DFT results

Within r2SCAN meta-GGA, the (100) face of Ta$_2$NbAu (Ama2, No. 40) is found to have a surface energy of 2.50 J/m2.

Within r2SCAN meta-GGA, the (100) surface of NbMoIr2 (Pmm2) is found to have a surface energy of 2.49 J/m2.

The (111) face of Heusler YAu$_2$In (Fm$\bar{3}$m, No. 225) was studied in r2SCAN meta-GGA, where its surface energy equals 1.07 J/m2.

Within r2SCAN meta-GGA, the (100) face of perovskite-type LaRh$_3$B is found to have a surface energy of 1.92 J/m2.

Within r2SCAN meta-GGA, the (110) face of Nb$_5$Pd$_4$P$_4$ (I4/m, No. 87) is found to have a surface energy of 1.58 J/m2.

The (001) surface of YB2C2 (P4/mbm) was studied in r2SCAN meta-GGA, where its surface energy equals 1.78 J/m2.

Within r2SCAN meta-GGA, the URu₃B₂ (112̄0) surface (P6/mmm) is found to have a surface energy of 2.41 J/m2.

Within r2SCAN meta-GGA, the (100) surface of ZrCu2Cd (Fm-3m) is found to have a surface energy of 1.91 J/m2.

Within r2SCAN meta-GGA, the (001) surface of ZrCd2Tl (P4/mmm) is found to have a surface energy of 1.07 J/m2.

The (11$\bar{2}$0) face of Cu$_2$Al$_3$ (P$\bar{3}$m1, No. 164) was studied in r2SCAN meta-GGA, where its surface energy equals 1.08 J/m2.

The (10$\bar{1}$1) face of ZrIrP (P$\bar{6}$m2, No. 187) was studied in r2SCAN meta-GGA, where its surface energy equals 1.34 J/m2.

The (110) face of antiperovskite Ca$_3$SnO (Pm$\bar{3}$m, No. 221) (another cut) was studied in GGA-PBE, where its surface energy equals 1.22 J/m2.

Within r2SCAN meta-GGA, the (1 1 2) surface of B2 C1 Ce1 Ru2 (No. 139) is found to have a surface energy of 1.60 J/m2.

Within r2SCAN meta-GGA, the (103) face of LaMgAl (Imma, No. 74) is found to have a surface energy of 1.03 J/m2.

The (110) face of orthorhombic Y$_2$TiO$_5$ was studied in r2SCAN meta-GGA, where its surface energy equals 1.07 J/m2.

Within r2SCAN meta-GGA, the (101) surface of ZrPd2Si2 (I4/mmm) is found to have a surface energy of 1.81 J/m2.

The (10$\bar{1}$0) face of ordered Hf$_{0.5}$Zr$_{0.5}$IrSn (P$\bar{6}$, No. 174) was studied in r2SCAN meta-GGA, where its surface energy equals 1.73 J/m2.

Within r2SCAN meta-GGA, the (100) face of CeRh$_3$B (Pm$\bar{3}$m, No. 221) is found to have a surface energy of 1.91 J/m2.

Within r2SCAN meta-GGA, the (111) surface of L12 TaIr3 (Pm-3m) is found to have a surface energy of 2.92 J/m2.

The (01-11) surface of Pd2ZnAl2 (P-3m1) was studied in r2SCAN meta-GGA, where its surface energy equals 1.29 J/m2.

Within r2SCAN meta-GGA, the (0001) face of Co$_2$Al$_3$ (P$\bar{3}$m1, No. 164) is found to have a surface energy of 1.91 J/m2.

The (211) face of B2 ZrZn was studied in r2SCAN meta-GGA, where its surface energy equals 1.90 J/m2.

The (0001) face of Re$_2$Pd (P$\bar{3}$m1, No. 164) was studied in r2SCAN meta-GGA, where its surface energy equals 1.48 J/m2.

Within r2SCAN meta-GGA, the (110) face of ThRu$_2$B$_2$ (Fddd, No. 70) is found to have a surface energy of 1.98 J/m2.

Within r2SCAN meta-GGA, the (100) face of MgCu2-type YNi$_2$ (no spin) is found to have a surface energy of 1.49 J/m2.

The (111) face of cubic barium fluoride (Fm$\bar{3}$m, No. 225) was studied in r2SCAN meta-GGA, where its surface energy equals 0.35 J/m2. When it is measured, the surface energy is 0.28 J/m² (single crystal, (111) face, low temperature, cleavage).

The (0001) face of ZrPd$_3$Cd$_2$ (P$\bar{3}$m1, No. 164) (another cut) was studied in r2SCAN meta-GGA, where its surface energy equals 1.10 J/m2.

Within r2SCAN meta-GGA, the (001) face of PaNiOs (Imma, No. 74) (no spin) is found to have a surface energy of 2.11 J/m2.

The (110) face of CsCl-type YCu was studied in r2SCAN meta-GGA, where its surface energy equals 1.16 J/m2.

Within r2SCAN meta-GGA, the (110) face of La$_3$InB (Pm$\bar{3}$m, No. 221) is found to have a surface energy of 0.79 J/m2.

Within r2SCAN meta-GGA, the (100) face of AuCu3-type LuPd$_3$ is found to have a surface energy of 1.74 J/m2.

Within r2SCAN meta-GGA, the (001) face of Cu$_3$Al (I4/mmm, No. 139) is found to have a surface energy of 1.78 J/m2.